r2SCAN+rVV10 predicts that AlPdMg (Imma) has a current spin polarization P (majority minus minority) of 0.00 %, an rms Fermi velocity of 8.13 10⁵ m/s, a minimum plasma energy ħω_p over all directions of 4.31 eV, a ρλ product of 15.1 10⁻¹⁶ Ω m², a (ρλ)_min (best transport axis) of 10.9 10⁻¹⁶ Ω m² and a ρλ along the worst axis of 22.1 10⁻¹⁶ Ω m². r²SCAN predicts that MoNb3 (Pm-3m) has a current spin polarization P (majority minus minority) of 0.00 %, a minimum plasma energy ħω_p over all directions of 7.14 eV, a highest Drude plasma frequency along any direction of 7.14 eV, a ρλ product of 5.4 10⁻¹⁶ Ω m², a (ρλ)_min (best transport axis) of 5.4 10⁻¹⁶ Ω m² and a ρλ along the worst axis of 5.4 10⁻¹⁶ Ω m². r2SCAN+rVV10 gives Sn2HgAs2 (R-3m) a current spin polarization P (majority minus minority) of 0.00 %, an rms Fermi velocity of 9.87 10⁵ m/s, a minimum plasma energy ħω_p over all directions of 4.32 eV, a ρλ product of 17.9 10⁻¹⁶ Ω m², a (ρλ)_min (best transport axis) of 15.7 10⁻¹⁶ Ω m² and a ρλ along the worst axis of 24.7 10⁻¹⁶ Ω m². r²SCAN gives InHf3N2 (P-6m2) a current spin polarization P (majority minus minority) of 0.00 %, a minimum plasma energy ħω_p over all directions of 3.01 eV, a highest Drude plasma frequency along any direction of 3.37 eV, a ρλ product of 19.0 10⁻¹⁶ Ω m², a (ρλ)_min (best transport axis) of 18.2 10⁻¹⁶ Ω m² and a ρλ along the worst axis of 20.9 10⁻¹⁶ Ω m². r²SCAN predicts that TiAl3C3 (P63/mmc) has a current spin polarization P (majority minus minority) of 0.00 %, a minimum plasma energy ħω_p over all directions of 0.69 eV, a highest Drude plasma frequency along any direction of 4.57 eV, a ρλ product of 19.3 10⁻¹⁶ Ω m², a (ρλ)_min (best transport axis) of 13.0 10⁻¹⁶ Ω m² and a ρλ along the worst axis of 545.8 10⁻¹⁶ Ω m². r²SCAN predicts that orthorhombic NiGe (Pnma) has a current spin polarization P (majority minus minority) of 0.00 %, a minimum plasma energy ħω_p over all directions of 4.77 eV, a highest Drude plasma frequency along any direction of 5.48 eV, a ρλ product of 13.5 10⁻¹⁶ Ω m², a (ρλ)_min (best transport axis) of 11.9 10⁻¹⁶ Ω m² and a ρλ along the worst axis of 16.6 10⁻¹⁶ Ω m². r2SCAN+rVV10 predicts that Ti5HgS8 (C2/m) has a current spin polarization P (majority minus minority) of 0.00 %, an rms Fermi velocity of 1.96 10⁵ m/s, a minimum plasma energy ħω_p over all directions of 0.85 eV, a ρλ product of 47.2 10⁻¹⁶ Ω m², a (ρλ)_min (best transport axis) of 30.2 10⁻¹⁶ Ω m² and a ρλ along the worst axis of 129.1 10⁻¹⁶ Ω m². r²SCAN predicts that Ti3Ge2 (P4/mbm) has a current spin polarization P (majority minus minority) of 0.00 %, a minimum plasma energy ħω_p over all directions of 2.09 eV, a highest Drude plasma frequency along any direction of 2.28 eV, a ρλ product of 23.3 10⁻¹⁶ Ω m², a (ρλ)_min (best transport axis) of 22.5 10⁻¹⁶ Ω m² and a ρλ along the worst axis of 25.4 10⁻¹⁶ Ω m². r2SCAN+rVV10 gives Hg5O2F5 (C2/m) a current spin polarization P (majority minus minority) of 0.00 %, an rms Fermi velocity of 7.37 10⁵ m/s, a minimum plasma energy ħω_p over all directions of 2.68 eV, a ρλ product of 42.3 10⁻¹⁶ Ω m², a (ρλ)_min (best transport axis) of 38.5 10⁻¹⁶ Ω m² and a ρλ along the worst axis of 48.3 10⁻¹⁶ Ω m². r2SCAN+rVV10 predicts that InCaP (P4/nmm) has a current spin polarization P (majority minus minority) of 0.00 %, an rms Fermi velocity of 7.16 10⁵ m/s, a minimum plasma energy ħω_p over all directions of 2.17 eV, a ρλ product of 29.9 10⁻¹⁶ Ω m², a (ρλ)_min (best transport axis) of 23.4 10⁻¹⁶ Ω m² and a ρλ along the worst axis of 67.1 10⁻¹⁶ Ω m². r2SCAN+rVV10 predicts that L12 AgAu3 (Pm-3m) has a current spin polarization P (majority minus minority) of 0.00 %, an rms Fermi velocity of 13.40 10⁵ m/s, a minimum plasma energy ħω_p over all directions of 8.48 eV, a ρλ product of 9.6 10⁻¹⁶ Ω m², a (ρλ)_min (best transport axis) of 9.6 10⁻¹⁶ Ω m² and a ρλ along the worst axis of 9.6 10⁻¹⁶ Ω m². r²SCAN gives MoNb (Pm-3m) a current spin polarization P (majority minus minority) of 0.00 %, a minimum plasma energy ħω_p over all directions of 8.41 eV, a highest Drude plasma frequency along any direction of 8.41 eV, a ρλ product of 6.5 10⁻¹⁶ Ω m², a (ρλ)_min (best transport axis) of 6.5 10⁻¹⁶ Ω m² and a ρλ along the worst axis of 6.5 10⁻¹⁶ Ω m².